Calculated properties

the reaction H2O* + I* → HI* + OH* on Al-terminated γ-TiAl(110) by RPBE//rev-vdW-DF2 (remark: not checked against measurements) → reaction energy with each species adsorbed separately 0.57 eV
PbS (Fm-3m), slip by 1/2[1-10] on (110) by r2SCAN → magnitude of the slip displacement vector 4.225 angstrom
Si–N bond cleavage in Si(OH)₃-NHBH₂ (a cluster model of SiBN) by H₃PO₄ in aqueous solution, 3 further explicit waters, etchant at 1 mol/L, direct path with no adduct by r2SCAN-D4/SMD//B3LYP-D4 (remark: this method missed its lab check) → G_rel of the reactant complex (RC) at 25 °C, with the infinitely separated reactants set to zero 8.7 kJ mol⁻¹, transition-state free energy relative to infinitely separated reactants at 25 °C (Si–O bond forms as Si–N bond breaks) 96.5 kJ mol⁻¹, ΔG of the product complex vs. separated reactants (25 °C) -34.9 kJ mol⁻¹
Si-O bond breaking by HCl in the water-solvated Si(CH₃)(OH)₂-OSiH₃ cluster model of a low-permittivity organosilicate, 3 further explicit waters, etchant at 1 mol/L, its parts already together, associative path by r2SCAN-D4/SMD//B3LYP-D4 (remark: this method missed its lab check; the change with temperature is unreliable) → per-bond log10 TST rate (rate in s⁻¹) for 1 M preassociated etchant at T = 80 °C -2.0
AlCl3 adsorbed on AlN(10-10), with one NH2 on each top Al and one H on each top N, coverage 1.08 per nm², intact by ωB97M-V//r2SCAN+rVV10 (remark: not checked against measurements; counts from the monomer, though the vapour can be largely dimers) → electronic adsorption energy ΔE_ads, exothermic negative -2.50 eV
gas-phase reaction Ta(NEtMe)5 + H2O → Ta(NEtMe)4(OH) + HNEtMe by ωB97M-V//PBE0-D3(BJ) (remark: not checked against measurements; the reactants first form a complex; the barrier from the reactants' complex may be much higher) → Δ‡H (one step, 298 K, from separated reactants) -8.0 kJ mol⁻¹, single-step Gibbs energy of the transition state relative to separated reactants at 298 K and 1 bar 42 kJ mol⁻¹, single-step Gibbs energy of the transition state relative to separated reactants at 500 K and 1 bar 75 kJ mol⁻¹, single-step Gibbs energy of the transition state relative to separated reactants at 700 K and 1 bar 108 kJ mol⁻¹
amorphous In-Ga-Zn oxide (In:Ga:Zn = 3:1:1), Zn atom (bonded to 4 O; 2.89 Å from the defect) at interstitial H (charge -1; as H on metal; nearest metals In at 1.9 Å, In at 2.0 Å, In at 2.7 Å, Zn at 2.9 Å and In at 3.2 Å) by r2SCAN (remark: not checked against measurements; a learned potential made the glass; usually not the lowest form at this charge; includes a lasting rearrangement of the glass; without the cell's charged background, about 0.2 eV higher per unit of positive charge; with the core hole its sign may differ) → Zn 1s XPS binding energy shift (initial-state approximation) referenced to the mean of all Zn sites in the defect-free film -0.28 eV, initial-state Zn 1s core-level shift (CLS) from the same atom's binding energy in the pristine structure -0.05 eV
AlAs, C substitutional on As (CAs), charge -1, no free-carrier scattering by r2SCAN + T-matrix and Boltzmann transport (remark: this method missed its lab check on dopants that give free carriers; the defect's scattering is probably a little low) → lattice contribution to the thermal conductivity at room temperature with 1 × 10¹⁷ defects per cm³ 100 W/m-K, κ_lat(300 K) at a defect concentration of 1×10¹⁸ cm⁻³ 98.4 W/m-K, phononic thermal conductivity at room temperature with 1 × 10¹⁹ defects per cubic centimetre 84.4 W/m-K, κ_latt(300 K) at a defect concentration of 1×10²⁰ cm⁻³ 47.2 W/m-K, lattice thermal conductivity at room temperature for a defect concentration of 1 × 10²¹ cm⁻³ 18.1 W/m-K